Task: estimate the r2SCAN+rVV10 result for a C atom (bonded to H, 2 C and Co; one of 5 alike) of intact adsorbed CoCp(CO)2 on bare NiAl(110) (coverage 1.08 per nm²).
Answer: C-H bond distance 1.08 Å, d(C–C) 1.42 Å, C-Co bond distance 2.16 Å and vertical distance above the highest heavy atom of the adsorbate-free surface 3.0 Å

Task: estimate the r²SCAN result for [1-100] symmetric tilt grain boundary with (11-26) boundary plane in hcp Os.
Answer: largest cavity radius, center to nearest nucleus 2.08 Å

Task: estimate the r2SCAN with half a core hole result for an O atom (neighbours Zn at 1.92 Å (which has 4 O), In at 2.00 Å (4 O), In at 2.07 Å (6 O)) in InGaZnO4 with an amorphous structure (defect-free, melt-quenched sample 8, broadened by 1 eV, energy scale aligned to the experimental peak of ZnO) (remark: such values missed their lab check; a learned potential made the glass).
Answer: rising-edge energy at 0.25 Mb in the O K-edge absorption spectrum 531.38 eV, intensity-weighted mean energy of the O K-edge absorption (528–548 eV) 538.77 eV, 1st peak energy in O K-XANES (of 4 peaks) 534.0 eV, absorption peak position E_peak at the O K edge (peak 2 of 4) 537.5 eV, position of the 3rd of 4 oxygen K-edge X-ray absorption peaks 540.2 eV and O K-edge XAS peak position (4th of 4 peaks) 544.6 eV

Task: estimate the rev-vdW-DF2 result for the band of the symmetric Si-H stretch of SiH2 bonded to two Si (one mode per cell) at the reacting site after the step Si2H6(g) → Si2H5* + H* (at the two atoms of one dimer (bare Si and bare Si)) on otherwise H-covered Si(001)-2×1 (2.4 nm² cell) (remark: the product may have lower forms).
Answer: avg. bond length (stretching bonds) 1.503 Å